DFT results

* Li3ClI2 in Imm2: DFT-HSE06 atomic volume 28.3 Å³ per atom
* rhombohedral Nb₄GaC₂ in R3̄m, uniaxially strained by -1% along [112̄0]: DFT-r2SCAN atomic volume 14.3 Å³ per atom
* rhombohedral Mn₂Ni₃ in R3̄m, -1.2% (101̄0) biaxial strain: MEAM (force field) atomic volume 11.4 Å³ per atom
* tetragonal TaV₅Rh₂ in P4̄m2, -1% (001) biaxial strain: DFT-PBEsol atomic volume 13.6 Å³ per atom